Task: estimate the DD-PBE0 on HSE06 geometries result for Tc on Si's site in α-quartz SiO2 in P3221 (charge 0, spin 1/2, about C2 symmetry, nucleus: Si with 4 O at 1.61 to 1.62 Å, 3.16 Å from the atom with the most spin, mean of 2 alike) (remark: the ground state is unsure).
Answer: net unpaired spin inside the atomic Voronoi polyhedron 0.005 electrons

Task: estimate the PBEsol on HSE06 geometries result for a substitutional S impurity complexed with a substitutional Si impurity (S_Ge–Si_Ge) in diamond-cubic Ge in Fd-3m (at the measured lattice, charge +1, spin 1/2, about Cs symmetry, nucleus: Si with 1 S at 2.26 Å and 3 Ge at 2.39 to 2.43 Å, part of the defect, 4.2 Å from the atom with the most spin).
Answer: net unpaired spin inside the atomic Voronoi polyhedron 0.035 electrons